DFT results

Calculations on NaN3 in R-3m (started as R3m) with DFT-PBEsol yield a total-energy difference E − E_R3̄m of 0.00 meV atom⁻¹.